PBEsol+U predicts that Ca_La in LiLa2FeO6 (R-3, no. 148) (substitution level 1/8) (remark: not the ground state) has a net μ_spin per cell of 12.97 Bohr magnetons and a largest atomic spin magnetic moment of 2.709 Bohr magnetons. DFT-PBEsol predicts that Rb_Ba in Ba3NiO4 (R-3c, no. 167) (substitution level 1/12) has a net μ_spin per cell of 9 Bohr magnetons and a largest atomic spin magnetic moment of 1.354 Bohr magnetons.